Simulation summary

r2SCAN+rVV10 gives zinc blende AlN with Mg on 16.7% of the cation sites and Sn on 16.7% of the cation sites (stress-free, one quasi-random Al32Mg8Sn8N48 cell) (remark: not checked against measurements) a unit-cell parameter a of 4.507 Å.

r2SCAN-D4/SMD//B3LYP-D4 predicts that the aqueous cleavage of the Si-Sb bond of Si(OH)3-SbH2 (a cluster model of antimony-doped silicon) by HF (3 further explicit waters, etchant at 1 mol/L, an alternative to the lowest path found, associative path) (remark: this method missed its lab check) has an activation free energy at 25 °C (largest rise from the reactants or any earlier minimum) of 46.5 kJ/mol.

LDA predicts that perovskite SrTiO3 with 1 Ca for Sr and 1 Zr for Ti in 8 formula units (one quasi-random cell, stress-free, space group P1, pseudocubic axes a ≤ b ≤ c) (remark: not checked against measurements; the perovskite cell's tilts and polarity may come from its cation order) has a mean interoctahedral B–X–B bond angle of 164.6 ° and a greatest deviation of any interaxial angle from 90° of 0.1 °.

HSE06 predicts that polar orthorhombic (Pca21) ZrO2 with Ge on 3.12% of the cation sites and Ce on 3.12% of the cation sites (stress-free, one quasi-random Zr30GeCeO64 cell) (remark: not checked against measurements) has a mean optical dielectric constant of 4.69.

HISS gives an O vacancy with added N near the interface of Al2O3 on As-terminated In0.5Ga0.5As(001) (1.0 Å into the amorphous Al2O3 from interface 1, the upper As-terminated (001) face of In0.5Ga0.5As against Al2O3) (remark: one site in one model; a metastable level in HSE06; the same calculation in HSE06 missed its lab check) a defect transition level (+1/0) above EV of In0.5Ga0.5As of 0.12 eV.

HSE06 gives the (Ca_Al + H_i) complex in AlN (charge +1, spin 1/2, about C1 symmetry, nucleus: Al with 4 N at 1.85 to 1.94 Å, 1.94 Å from the atom with the most spin) a ²⁷Al CQ of 9.42 MHz, a η of 0.43, an integrated spin magnetization in the atom's Voronoi volume of -0.001 electrons, a s contribution to the site's PAW-sphere spin magnetisation of -0.003 electrons, a p contribution to the site's PAW-sphere spin magnetisation of -0.005 electrons and an atomic d spin population ρd (PAW sphere) of 0.003 electrons.

RPBE on rescaled r2SCAN geometries predicts that P_i in Al3Ni2 (space group P-3m1, trigonal) (P kicks out one Al and occupies its site, PH3 and H2 partial pressures of 1 bar each, neglecting compound formation) (remark: not checked against measurements) has a log10 of the phosphorus solubility (atoms per host atom) at 100 °C of -13.3, a log10 of the phosphorus solubility (atoms per host atom) at 400 °C of -7.0 and a log10 of the phosphorus solubility (atoms per host atom) at 800 °C of -3.9.

GGA-PBEsol predicts that a free-standing [111] nanowire (d = 1.47 nm) of AlCo (space group Pm-3m, cubic) (wire stoichiometry Al37Co37, 74 atoms in the 1D unit cell) has an average change in bond distances from the unrelaxed bulk cut to the optimized geometry of -0.6 % and a maximum transverse internuclear separation d_max in the wire of 13.7 Å.

r2SCAN ΔSCF predicts that the (Ge_Al + Zr_Al) complex in α-Al2O3 (space group R-3c, rhombohedral) (charge 0, atom: O with 2 Al at 1.78 Å and 1 Zr at 2.05 Å, 2.0 Å from the defect) (remark: such values missed their lab check) has an O 1s core-level binding energy shift from the defect-free crystal of -1.02 eV, an initial-state O 1s binding-energy shift with respect to the pristine crystal of -0.61 eV and a final-state relaxation contribution to the O 1s BE shift from the perfect-lattice value of -0.41 eV.

r2SCAN on HSE06 geometries gives Zn on Ga's site next to a vacancy of O in beta-Ga2O3 (space group C2/m) (charge 0, spin 1/2, on the O site with 3 Ga at a mean 1.91 Å and the Ga site with 6 O at a mean 2.00 Å, about C1 symmetry, nucleus: O with 3 Ga at 1.85 to 1.91 Å, 3.47 Å from the atom with the most spin) (remark: this charge is never the stable one; in a test radical the isotropic part was over 25% off the all-electron value) a Fermi contact hyperfine coupling a_iso of ¹⁷O of -17.0 MHz and an electron–nuclear dipolar coupling constant T for ¹⁷O (A∥ = A_iso + 2T) of -2.11 MHz.

LDA predicts that zinc blende GaN with Sr on 4.17% of the cation sites and Hf on 4.17% of the cation sites (stress-free, one quasi-random Ga44Sr2Hf2N48 cell) (remark: not checked against measurements) has a ΔE relative to wurtzite of 33.4 meV per formula unit.

rev-vdW-DF2 gives N* on Al/Ru-terminated RuAl(110) (4 N* per cell, areal density 5.3 nm⁻², weakest-binding N at its minimum-energy site, other N* staying adsorbed) a maximum host-atom displacement induced by all N atoms in the cell of 0.25 Å and a total strain energy of the substrate in the simulation cell, arising from all its N atoms of 1.07 eV.

r2SCAN+rVV10 gives Pca21 HfO2 with N replacing 3.12% of the anions and H replacing 3.12% of the anions (no applied stress or strain, modeled with a Hf32O60N2H2 cell) a V/N_cation of 33.16 Å³ and an average anion off-centring along the polar direction, relative to the fluorite sites of 0.279 Å.

r2SCAN-D4/SMD//B3LYP-D4 gives the HF2⁻-induced splitting of the Si–N bond of the water-solvated silicon nitride cluster SiF3-N(SiH3)2 (microsolvated by 2 extra waters, 1 mol/L etchant, associative route) (remark: this method missed its lab check; the change with temperature is unreliable; ωB97M-V's Si-N barriers are far below those from measured etch rates) a log10 of the reaction rate per bond in 1/s from the Eyring equation at 80 °C with 1 M etchant of 7.7.

transition-state theory on RPBE//r2SCAN+rVV10 gives the reaction O-H* + AlMe3 → O-AlMe2* + CH4 (first ligand exchange) on hydroxylated bixbyite Y2O3(111) with 3.1×10¹⁴ cm⁻² bridging OH groups (1.94 nm² slab cell) (remark: r2SCAN+rVV10 missed its lab check on barriers; a lower path may exist) a log10 k (s⁻¹) for barrier crossing from the adsorbed state, 100 °C of -1.4, a log10 k (s⁻¹) for barrier crossing from the adsorbed state, 200 °C of 1.6, a log10 k (s⁻¹) for barrier crossing from the adsorbed state, 300 °C of 3.5 and a log10 k (s⁻¹) for barrier crossing from the adsorbed state, 400 °C of 4.9.

PBEsol on HSE06 geometries gives the (N_O + Zn_In) complex in bixbyite In2O3 (charge +3, spin 1/2, on the In site with 6 O at a mean 2.19 Å, about C1 symmetry, nucleus: In with 6 O at 2.11 to 2.36 Å, 3.43 Å from the atom with the most spin) (remark: the isotropic part lacks core polarization) a ¹¹⁵In isotropic hyperfine constant of 72.3 MHz and a ¹¹⁵In anisotropic HF coupling A_aniso (A∥ = A_iso + 2A_aniso) of 4.55 MHz.